formula & case & method & remark & result \\
\hline
bare amorphous HfO2 & reaction Ru(tmm)(CO)3 → RuC7H6O3* (in which its C bonds to the surface's O; Ru(tmm)(CO)3 = tricarbonyl(trimethylenemethane)ruthenium), 1.19 nm² cell & r²SCAN+rVV10 & one patch of a glass that a learned potential made & C-O distance at the transition state (a bond that the reaction forms) 2.01 Å; lower bound on the transition state's imaginary frequency 181 cm-1; zero-point correction to the transition-state energy (relative to the separated reactants) 0.01 eV \\
Al$_2$O$_3$ (amorphous, bare surface) & reaction Ru(dmbd)(CO)3 → RuC9H10O3* (in which its C bonds to the surface's O; Ru(dmbd)(CO)3 = tricarbonyl(2,3-dimethylbutadiene)ruthenium), 1.11 nm² cell & r²SCAN+rVV10 & one patch of a glass that a learned potential made & C-O distance at the transition state (a bond that the reaction forms) 1.85 Å; lower bound on the transition state's imaginary frequency 89 cm-1 \\
Cu2O(100) with 5.6 bridging OH per nm² (a model of copper's native oxide) & reaction butanal → butanal* (bound by its C and its O, with one of the surface's OH pulled off it and onto the C), 1.43 nm² cell & r²SCAN+rVV10 & - & C-O distance at the transition state (a bond that the reaction forms) 1.82 Å; O-Cu distance at the transition state (a bond that the reaction forms) 2.09 Å; lower bound on the transition state's imaginary frequency 172 cm-1; zero-point correction to the transition-state energy (relative to the separated reactants) 0.03 eV \\
clean TiN (100) facet & reaction C4H7O2* → C4H7O* + O* at a full inhibitor layer of butanoic acid (bound by nPrCOOH → C4H7O2* + ½ H2; 5.6 per nm²), 1.78 nm² cell & r²SCAN+rVV10 & - & C-O distance at the transition state (a bond that the reaction breaks) 1.87 Å; lower bound on the transition state's imaginary frequency 304 cm-1 \\